crystal & space group & system & method & result \\
\hline
Mg$_3$Y$_3$Cu$_2$Ga & P31m & neutral Ga-on-Y antisite defect, 27-atom cell & r2SCAN & mean outward shift of the defect site's first shell of neighbours -0.071 Å; largest shift of a host atom 0.429 Å \\
Ta$_5$W$_2$ & R$\bar{3}$m & (0001) facet, 6.5 Å film & PET-OMAD-S (machine-learned potential) & surface energy 3.30 J/m2 \\